Calculated properties

DFT-PBEsol run on polar orthorhombic (Pca21) ZrO2, (011) film at 0% biaxial strain, uniform polarization reversal with the polar and spacer layers swapping roles (remark: not checked against measurements) finished: energy barrier to polarisation reversal, ΔE_b = 43.2 meV per formula unit, half of the polarisation reversal 2P_s along the c-axis = 54.5 μC/cm2
PBEsol on r²SCAN geometries run on gold interstitial in amorphous Si3N4, q = +2, E_F = E_g/2 above the VBM, average of the lowest-energy sites of all cells (remark: not checked against measurements; a learned potential made the glass; charge or spin leaves the guest in some cells; the guest binds to a flaw of the glass in some cells) finished: dissolution energy relative to bulk Au = 3.80 eV, solution energy referenced to the isolated Au atom = 0.07 eV
rev-vdW-DF2 run on CH2CHCCCHCHC + O → CHCHCCCHCHC + OH reaction with all species adsorbed on Ir(100) (remark: not checked against measurements) finished: energy of reaction with all species adsorbed separately = -0.33 eV
rev-vdW-DF2 on r²SCAN+rVV10 geometries run on Si44O66 model of amorphous SiOₓ with x = 1.5, reaction Si-Si + H2 → Si-H + H-Si of one molecule with one Si-Si bond, a 2.36-Å bond chosen so that both the transition state and the product are low in energy, with 2 O and 2 Si on the attacked Si and 2 O and 2 Si on the leaving Si at 100°, 101° and 108° to the bond (remark: the same calculation in r2SCAN+rVV10 missed its lab check on reaction energies; the glass is a bond-switching model) finished: Δ_rE relative to the infinitely separated molecule and glass, negative if exoergic = -0.68 eV
PBEsol ΔSCF on HSE06+D3(BJ) geometries run on monolayer MoS2 capped with amorphous SiO2, S atom (bonded to 3 Mo at 2.35 to 2.36 Å; 1.0 Å from the defect's centre; 1.8 Å into the monolayer MoS2 from the interface) at an S vacancy (charge +1; spin moment 1 μB; 1.5 Å into the monolayer MoS2 from the interface) in a stack (remark: atoms' shifts narrowly missed their lab check; one small model of the interface; the mean of any spin-split line; includes a wider rearrangement of the stack; atoms move off their sites) finished: defect-induced shift in the S 2p binding energy of the same atom = 0.14 eV
DFT (r2SCAN) run on amorphous In-Ga-Zn oxide (In:Ga:Zn = 2:1:1), O atom (bonded to 3 In and 1 Zn; 2.94 Å from the defect) at an O vacancy with one H 2.6 Å away (charge -1; as H on metal; the missing O was bonded to 1 In, 1 Ga and 2 Zn; the metals nearest to the vacant site are Ga at 1.6 Å, In at 1.7 Å, Zn at 2.2 Å, Zn at 2.3 Å and Zn at 3.6 Å) (remark: such values missed their lab check; a learned potential made the glass; metals trap two of the electrons, and in HSE06 such forms are almost never as stable as charge +1) finished: C_Q(¹⁷O) = -2.23 MHz, quadrupolar asymmetry parameter η_Q = 0.82
DLPNO-CCSD(T)/CBS//B3LYP-D4 plus ωB97M-V/SMD solvation run on aqueous reaction of HF with SiF3–NHSiH3 (a molecular model of silicon nitride) to cleave the Si–N linkage, 2 added explicit waters, c(etchant) = 1 mol/L, along the associative path (remark: this method missed its lab check; rough, as its top isn't a saddle; ωB97M-V's Si-N barriers are far below those from measured etch rates) finished: ΔG‡(25 °C, largest rise from reactants or any earlier minimum) = 43.7 kJ/mol, base-10 logarithm of the per-bond Eyring rate in s⁻¹ at 25 °C and an etchant concentration of 1 mol L⁻¹ = 5.1
DFT (r2SCAN) run on YAG (Y3Al5O12) (Ia-3d), Se(O) finished: r_min(Se–O), charge state q = +6 = 1.72 Å, distance of the Se atom from the lattice site, charge +6 = 1.20 Å, r_min(Se–O), charge state q = +4 = 1.78 Å, distance of the Se atom from the lattice site, charge +4 = 1.11 Å, r_min(Se–O), charge state q = +2 = 1.87 Å, distance of the Se atom from the lattice site, charge +2 = 0.67 Å
r²SCAN ΔSCF on HSE06 geometries run on orthorhombic Hf0.5Zr0.5O2(100) on amorphous Al2O3, Zr atom (bonded to 6 O at 2.01 to 2.24 Å; 2.4 Å from the defect's centre; 1.5 Å into the orthorhombic Hf0.5Zr0.5O2 from the interface) at an O vacancy (charge +2; at the interface) in a stack (remark: atoms' shifts narrowly missed their lab check; one small model of the interface; the alloy is an ordered stand-in) finished: defect-induced shift in the Zr 3d binding energy of the same atom = 0.14 eV
DFT-PBEsol run on a 3-atom Nb cluster on bare β-Si3N4(0001), lowest form found, unreacted with the surface (remark: the same calculation in r2SCAN+rVV10 missed its lab check; a much lower form may have been missed; the surface is metastable, as it has a lower form) finished: ΔE per atom relative to bulk metal = 0.38 eV
DFT-PBEsol run on Ga2Te3 analogue of monolayer α-In2Se3, form with metal octahedra and the middle anion centred, AbCaB, on the FE cell (remark: not checked against measurements; the gap closes away from the polar form, so it's sensitive to the k-mesh; the polar form is unstable) finished: energy measured from that of the polar configuration = 248.49 meV per 5-atom cell
DD-PBE0 on HSE06 geometries run on quartz (SiO2) (P3221), Mg(Si)–Mg(Si) complex, charge -1, spin 1/2, about C1 symmetry, nucleus: O with 1 O at 1.32 Å and 1 Si at 1.70 Å, 1.32 Å from the atom with the most spin finished: Fermi contact hyperfine coupling a_iso of ¹⁷O = -36.9 MHz, ¹⁷O anisotropic HFCC A_aniso (A∥ = A_iso + 2A_aniso) = -47.1 MHz, ¹⁷O quadrupolar coupling constant C_Q = -14.3 MHz, integrated spin magnetization in the atom's Voronoi volume = 0.235 electrons
PBE0-D3(BJ)//ωB97X-D3(BJ) run on gas-phase protolysis TaH3Cp2 + HCOOH → TaH2(HCOO)Cp2 + H2 (remark: the same calculation in ωB97M-V missed its lab check on transition metals' reaction enthalpies) finished: Δ_rH(298 K) = -42.6 kJ/mol
HSE06 on r²SCAN geometries run on amorphous In-Ga oxide (In:Ga = 1:5), 108 O atoms, defect-free, quenched sample 4 (remark: such values missed their lab check; a learned potential made the glass) finished: overall mean magnitude of the ¹⁷O NMR quadrupolar coupling C_Q = 4.99 MHz, mean absolute value of C_Q (e²qQ/h) for ¹⁷O at the 4 sites bound to 2 metal centres = 6.15 MHz, mean absolute value of C_Q (e²qQ/h) for ¹⁷O at the 91 sites bound to 3 metal centres = 5.27 MHz, mean absolute value of C_Q (e²qQ/h) for ¹⁷O at the 13 sites bound to 4 metal centres = 2.64 MHz
hybrid DFT (HSE06) run on N vacancy with added H near the interface of Si3N4 on the polar faces of GaN, 1.4 Å into the GaN from its (0001) gallium-face interface with Si3N4 (interface 1) (remark: one site in one model; the passivant doesn't stay bonded at the defect; the defect moves or rebonds away from this site; its depth differs with its charge; not checked against measurements) finished: binding energy of H relative to a free H atom (positive if bound), charge state +1 before and after binding = 2.44 eV, binding energy of H relative to a free H atom (positive if bound), charge state 0 before and after binding = 3.28 eV
B3LYP-D4/C-PCM with no outer waters run on [Rh(C2O4)(H2O)4]+ in water, octahedral, singlet, ligand bound by 2 carboxyl O; ligand, in any protonation state: oxalate finished: highest normal-mode frequency (harmonic) = 3777 cm-1
r²SCAN ΔSCF on r²SCAN+rVV10 geometries run on (001)-oriented monoclinic HfO2 after surface hydroxylation (7.6 × 10¹⁴ OH/cm² in bridging sites), surface Hf atom (bonded to 6 O, and to O of the adsorbate; 1.1 Å below the adsorbate-free surface's top heavy atom) beside intact adsorbed EtOH, surface coverage 0.95 nm⁻² (remark: its lab check passed, but had no case like this; less sure for a transition metal in a compound) finished: XPS chemical shift of Hf 4f7/2 from the substrate component = 0.06 eV, initial-state contribution to the Hf 4f7/2 core-level shift relative to the substrate peak = -0.16 eV, core-hole screening contribution to the Hf 4f7/2 BE shift relative to the substrate signal = 0.22 eV
HSE06 ΔSCF on r²SCAN+rVV10 geometries run on hydroxylated (0001) surface of hexagonal La2O3 with 10.0 OH groups per nm², Hf atom (in C9H24HfN3; bonded to 3 N, and to 2 O of the surface) of the adsorbed product of the step O-H* + Hf(NEtMe)4 → O-Hf(NEtMe)3* + HNEtMe, surface coverage 0.83 nm⁻² (remark: not checked against measurements; one of several forms of this termination; the surface is metastable, as it has a lower form; the product may have lower forms; a little less sure, as it converged slowly; less sure for a transition metal in a compound) finished: hafnium 4f7/2 photoemission binding-energy shift ΔE_b, referenced to Hf bound to 4 N in tetrakis(ethylmethylamino)hafnium gas = -1.33 eV
DFT-PBEsol run on (Y, V) co-doped rutile TiO2 with 1 Y and 1 V on Ti sites in 16 formula units, lowest-energy configuration in the search, zero-stress geometry, symmetry Cm, a ≤ b along the parent rutile axes (remark: not checked against measurements; the rutile cell can't hold a distortion that may lower it; the cell is polar, so this may be a frozen ferroelectric's response; its symmetry isn't settled; undoped rutile TiO2 comes out much too soft; includes local shifts around the defects) finished: ionic polarisation using formal charges = 4.3 μC/cm2
DFT-PBEsol run on Ge-doped Σ17(410)[001] symmetric tilt grain boundary in fcc Cu, one solute per 0.79 nm² of boundary area (remark: only its sign in r2SCAN was checked against measurements) finished: Rice-Wang change in cleavage work per impurity atom (negative when embrittling), impurity left in place on cleavage = -0.46 eV
DFT (r2SCAN) run on wurtzite GaN with P on 8.33% of the anion sites, stress-free, Ga48P4N44 cell, single domain (remark: not checked against measurements) finished: piezoelectric tensor component e33 = 0.64 C m⁻², piezoelectric tensor component e31 = -0.33 C m⁻², piezoelectric tensor component e15 = -0.23 C m⁻², piezoelectric stress constant e31,f of a clamped thin film = -0.48 C m⁻²
optB88-vdW//rev-vdW-DF2 run on elementary step RuO4* → RuO3* + O* on CO-covered Ru(10-15) with 8.9 preadsorbed CO per nm², cell cross-section 1.35 nm^2 (remark: the same calculation in rev-vdW-DF2 missed its lab check on clean surfaces' barriers; the layer rearranges into a higher form than its reference, and a lower one may exist; the barrier may be too high, as the path starts above the reactants' lowest state; the search may have missed a lower arrangement of the layer; the saddle is mainly another motion than the bond's breaking) finished: activation energy (E_a) relative to the adsorbed reactant state = 0.52 eV
DFT (r2SCAN) run on tetragonal PbTiO3, Pd(i) (remark: this charge state isn't settled) finished: Bader charge on Pd for defect charge state q = +4 = 0.93 e
hybrid DFT (HSE06) run on HfZrO4 (Pc), Ag(Hf), polar orthorhombic phase, Hf and Zr in alternate (001) planes, charge -2, spin 1/2, about C1 symmetry, nucleus: Ag with 5 O at 2.10 to 2.43 Å, part of the defect and with the most spin (remark: transition-metal guests' couplings missed their lab check; the orbital term is left out, and may be large) finished: a_iso(¹⁰⁷Ag) = 116 MHz, anisotropic ¹⁰⁷Ag hyperfine constant b (A_∥ = a + 2b) = 35.8 MHz